Within revPBE, AuAlSSe (Cc) is found to have a theoretical band gap of 1.6 eV.
Within DFT (PBE), RuFe (Pm-3m) (remark: without LO-TO splitting) is found to have a top optical phonon of 189 cm-1.
Within DFT (PBEsol), SiGe (P21/m) (+1.2% biaxial strain in the (001) plane) is found to have a hole mass (harmonic mean over directions) of 0.135 m_e, an energy relative to the unstrained cell of 3.443 meV/atom and a mean in-plane stress, positive in tension of 2.142 GPa.
Within DFT (PBEsol), a 2D sheet of SnBi₂Te₄ is found to have an ionization energy of 5.1 eV.
MgSn₃O₄ (Pm) was studied in DFT (PBEsol), where its density equals 4.865 g/cm³, its mean distance to the nearest neighbour equals 2.042 Å, its lattice constant a equals 5.617 Å, its lattice constant b equals 3.318 Å, its lattice constant c equals 8.455 Å and its β of the conventional cell equals 105.8 °.
CdP2O6 (C2/m) was studied in DFT (PBEsol), where its energy of formation equals -1.8 eV/atom.
Within DFT (PBE), half-Heusler MgAuSn is found to have an elastic constant C44 of 31.31 GPa, a Poisson's ratio (Hill average) of 0.323, a longitudinal speed of sound in a polycrystal of 3.557 km/s, a transverse speed of sound in a polycrystal of 1.818 km/s and an elastic Debye temperature of 213.3 K.
VNbO4 (Pbcn) was studied in DFT (PBE), where its density of states within about 0.4 eV of the Fermi level equals 0.350 states/eV per atom, its spin polarisation near the Fermi level equals 84.28 %, its largest spin moment on one atom equals 1.634 μB and its energy relative to the Pc structure equals -8.17 meV/atom.
Ba₂TiTaO₆ (P4/mmm) was studied in PET-OMat-S (machine-learned potential), where its volume equals 14 Å³/atom.
Within rSCAN, ZrWCB (R3m) (+2.25% shear strain between [0001] and [1-100]) is found to have a density of states within about 0.2 eV of the Fermi level of 0.383 states/eV per atom and a mean Fermi velocity of 4.699 10⁵ m/s.
Within rev-vdW-DF2, InB3N4 (C2/m) is found to have a volume of 10 Å³/atom.
Within BLYP, MnBO₃ (R-3) is found to have a net moment of 0.2 μB/atom.
Within PET-MAD-S 1.6 (machine-learned potential), CaGa₂Sb₂ (R-3m) is found to have a volume of 28 Å³/atom.
GaAlAs2 (P3m1) was studied in HSE06@PBE, where its theoretical smallest direct gap equals 1.284 eV.
Within DFT (PBE), PdAuSn₈ (C222) (remark: doubtful) is found to have a density of states within about 0.2 eV of the Fermi level of 0.440 states/eV per atom.
Within vdW-DF-cx, ZrMn4Al8 (I4/mmm) (at 2 GPa) is found to have a density of states within about 0.4 eV of the Fermi level of 0.653 states/eV per atom.